Calculated properties

Crystal, Space group, Case, Method, Remark, Result
Sc3Pd2Ni, P4/mmm, -2% uniaxial strain along [110], DFT-HSE06, doubtful, strain energy 2.718 meV/atom
Zr6GaSi, "Pm-3, cubic", on the lattice of Nb6GaSi, DFT-PBEsol, -, electron-phonon coupling constant λ 1.084; conduction-electron mean free path at 300 K 1.634 nm